First-principles data

Formula & Symmetry & Method & Volume [Å³ per atom] \\
\hline
Ga$_3$Ta$_5$ & I4/mcm & r2SCAN meta-GGA & 17 \\